[r2SCAN+rVV10] C18H38Cl4CrO4Zn2 (space group P-1): electron effective mass for density of states calculations = 10 m0, conduction band effective density of states N_c at 300 K = 8e+20 cm⁻³, gap to the next-higher conduction band in the same spin channel = 1.45 eV, energy of the opposite-spin conduction band minimum above the CBM = 1.46 eV, valence-band density-of-states effective mass = 14 m0, effective DOS N_v (T = 300 K) = 1.2e+21 cm⁻³
[r2SCAN+rVV10] K₂TlSbCl₆ (space group R3): electron effective mass for density of states calculations = 4.2 m0, conduction band effective density of states N_c at 300 K = 2.2e+20 cm⁻³, CB1–CB2 separation = 0.00 eV, hole effective mass m_h* = 0.61 m0, valence-band density-of-states effective mass = 0.59 m0, effective DOS N_v (T = 300 K) = 1.1e+19 cm⁻³
[r2SCAN+rVV10] AsOBr (space group C2): electron effective mass for density of states calculations = 1.1 m0, conduction band effective density of states N_c at 300 K = 2.7e+19 cm⁻³, CB1–CB2 separation = 1.29 eV, hole effective mass m_h* = 1.1 m0, valence-band density-of-states effective mass = 2.0 m0, effective DOS N_v (T = 300 K) = 7e+19 cm⁻³
[r2SCAN+rVV10] K2CaCdP2 (space group Ibam): electron effective mass for density of states calculations = 0.26 m0, conduction band effective density of states N_c at 300 K = 3.3e+18 cm⁻³, CB1–CB2 separation = 0.38 eV, hole effective mass m_h* = 1.3 m0, valence-band density-of-states effective mass = 2.3 m0, effective DOS N_v (T = 300 K) = 8.8e+19 cm⁻³
[r2SCAN] Na2RuO3 (space group C2/m): electron effective mass for density of states calculations = 20 m0, conduction band effective density of states N_c at 300 K = 2.2e+21 cm⁻³, gap to the next-higher conduction band in the same spin channel = 0.00 eV, hole effective mass m_h* = 8.8 m0, valence-band density-of-states effective mass = 12 m0, effective DOS N_v (T = 300 K) = 9.8e+20 cm⁻³
[r2SCAN+rVV10] CmAt₂ (space group R3m): electron effective mass for density of states calculations = 0.77 m0, conduction band effective density of states N_c at 300 K = 1.7e+19 cm⁻³, gap to the next-higher conduction band in the same spin channel = 0.28 eV, energy of the opposite-spin conduction band minimum above the CBM = 0.47 eV, hole effective mass m_h* = 0.69 m0, valence-band density-of-states effective mass = 0.47 m0
[r2SCAN+rVV10] TmHBrCl (space group P6₃mc): electron effective mass for density of states calculations = 4.2 m0, conduction band effective density of states N_c at 300 K = 2.1e+20 cm⁻³, CB1–CB2 separation = 0.00 eV, hole effective mass m_h* = 1.5 m0, valence-band density-of-states effective mass = 2.6 m0, effective DOS N_v (T = 300 K) = 1e+20 cm⁻³
[r2SCAN+rVV10] Na2CaHgSb2 (space group Pmc21): electron effective mass for density of states calculations = 0.11 m0, conduction band effective density of states N_c at 300 K = 9.3e+17 cm⁻³, CB1–CB2 separation = 0.31 eV, hole effective mass m_h* = 0.30 m0, valence-band density-of-states effective mass = 0.96 m0, effective DOS N_v (T = 300 K) = 2.3e+19 cm⁻³
[r2SCAN] Cs₃Sr₂F₇ (space group I4/mmm): electron effective mass for density of states calculations = 0.51 m0, conduction band effective density of states N_c at 300 K = 9.2e+18 cm⁻³, CB1–CB2 separation = 0.83 eV, valence-band density-of-states effective mass = 40 m0, effective DOS N_v (T = 300 K) = 6.5e+21 cm⁻³, energy separation ΔE to the next valence band = 0.05 eV
[r2SCAN+rVV10] Cs₂GdTbTe₄ (space group P3̄m1): electron effective mass for density of states calculations = 1.0 m0, conduction band effective density of states N_c at 300 K = 2.5e+19 cm⁻³, gap to the next-higher conduction band in the same spin channel = 0.01 eV, hole effective mass m_h* = 0.67 m0, valence-band density-of-states effective mass = 1.9 m0, effective DOS N_v (T = 300 K) = 6.5e+19 cm⁻³
[r2SCAN] K3NaAg2H6 (space group P-3m1): electron effective mass for density of states calculations = 0.86 m0, conduction band effective density of states N_c at 300 K = 2e+19 cm⁻³, CB1–CB2 separation = 1.86 eV, hole effective mass m_h* = 1.8 m0, valence-band density-of-states effective mass = 8.6 m0, effective DOS N_v (T = 300 K) = 6.4e+20 cm⁻³
[r2SCAN+rVV10] C₆H₅ClIN (space group P2₁2₁2₁): electron effective mass for density of states calculations = 6.9 m0, conduction band effective density of states N_c at 300 K = 4.6e+20 cm⁻³, CB1–CB2 separation = 0.00 eV, hole effective mass m_h* = 5.6 m0, valence-band density-of-states effective mass = 7.8 m0, effective DOS N_v (T = 300 K) = 5.4e+20 cm⁻³
[r2SCAN+U] Y₂NiRhO₆ (space group C2/m): electron effective mass for density of states calculations = 5.9 m0, conduction band effective density of states N_c at 300 K = 3.6e+20 cm⁻³, gap to the next-higher conduction band in the same spin channel = 2.02 eV, hole effective mass m_h* = 4.7 m0, valence-band density-of-states effective mass = 4.3 m0, effective DOS N_v (T = 300 K) = 2.2e+20 cm⁻³
[r2SCAN] Cs₃HoNb₂O₈ (space group P3̄m1): electron effective mass for density of states calculations = 1.8 m0, conduction band effective density of states N_c at 300 K = 5.9e+19 cm⁻³, CB1–CB2 separation = 0.00 eV, hole effective mass m_h* = 4.4 m0, valence-band density-of-states effective mass = 12 m0, effective DOS N_v (T = 300 K) = 1e+21 cm⁻³
[r2SCAN+U+rVV10] InCrF₃ (space group C2/m): electron effective mass for density of states calculations = 2.1 m0, conduction band effective density of states N_c at 300 K = 7.8e+19 cm⁻³, gap to the next-higher conduction band in the same spin channel = 0.03 eV, hole effective mass m_h* = 1.3 m0, valence-band density-of-states effective mass = 4.3 m0, effective DOS N_v (T = 300 K) = 2.2e+20 cm⁻³
[r2SCAN+rVV10] BiTe₂Br₄ (space group P1̄): electron effective mass for density of states calculations = 2.6 m0, conduction band effective density of states N_c at 300 K = 1e+20 cm⁻³, CB1–CB2 separation = 0.99 eV, hole effective mass m_h* = 4.1 m0, valence-band density-of-states effective mass = 6.8 m0, effective DOS N_v (T = 300 K) = 4.5e+20 cm⁻³
[r2SCAN] BaIn₂O₄ (space group P2₁/m): electron effective mass for density of states calculations = 0.34 m0, conduction band effective density of states N_c at 300 K = 5e+18 cm⁻³, CB1–CB2 separation = 1.89 eV, hole effective mass m_h* = 2.7 m0, valence-band density-of-states effective mass = 4.7 m0, effective DOS N_v (T = 300 K) = 2.6e+20 cm⁻³
[r2SCAN+rVV10] Rb3Ac2US6 (space group C2/m): electron effective mass for density of states calculations = 0.72 m0, conduction band effective density of states N_c at 300 K = 1.5e+19 cm⁻³, gap to the next-higher conduction band in the same spin channel = 0.33 eV, energy of the opposite-spin conduction band minimum above the CBM = 0.14 eV, hole effective mass m_h* = 39 m0, valence-band density-of-states effective mass = 16 m0
[r2SCAN+rVV10] mixed-valence perovskite CsAuCl₃: electron effective mass for density of states calculations = 1.7 m0, conduction band effective density of states N_c at 300 K = 5.7e+19 cm⁻³, CB1–CB2 separation = 3.04 eV, hole effective mass m_h* = 0.24 m0, valence-band density-of-states effective mass = 0.90 m0, effective DOS N_v (T = 300 K) = 2.1e+19 cm⁻³
[r2SCAN] TlBa₂SbO₆ (space group Fm3̄m): electron effective mass for density of states calculations = 0.11 m0, conduction band effective density of states N_c at 300 K = 9.8e+17 cm⁻³, hole effective mass m_h* = 2.3 m0, valence-band density-of-states effective mass = 7.3 m0, effective DOS N_v (T = 300 K) = 5e+20 cm⁻³, energy separation ΔE to the next valence band = 0.00 eV
[r2SCAN] Rb₂KInF₆ (space group I4/m): electron effective mass for density of states calculations = 0.57 m0, conduction band effective density of states N_c at 300 K = 1.1e+19 cm⁻³, CB1–CB2 separation = 3.23 eV, hole effective mass m_h* = 6.9 m0, valence-band density-of-states effective mass = 26 m0, effective DOS N_v (T = 300 K) = 3.4e+21 cm⁻³
[r2SCAN+rVV10] CsKNaSb (space group P3̄m1): electron effective mass for density of states calculations = 0.19 m0, conduction band effective density of states N_c at 300 K = 2e+18 cm⁻³, CB1–CB2 separation = 1.69 eV, hole effective mass m_h* = 2.6 m0, valence-band density-of-states effective mass = 4.2 m0, effective DOS N_v (T = 300 K) = 2.1e+20 cm⁻³
[r2SCAN] Li₂PuF₆ (space group P3̄1m): electron effective mass for density of states calculations = 19 m0, conduction band effective density of states N_c at 300 K = 2e+21 cm⁻³, gap to the next-higher conduction band in the same spin channel = 0.57 eV, energy of the opposite-spin conduction band minimum above the CBM = 0.95 eV, hole effective mass m_h* = 17 m0, valence-band density-of-states effective mass = 9.6 m0
[r2SCAN+U] Rb3VOF5 (space group I4mm): electron effective mass for density of states calculations = 8.2 m0, conduction band effective density of states N_c at 300 K = 5.9e+20 cm⁻³, gap to the next-higher conduction band in the same spin channel = 0.00 eV, energy of the opposite-spin conduction band minimum above the CBM = 0.76 eV, hole effective mass m_h* = 37 m0, valence-band density-of-states effective mass = 16 m0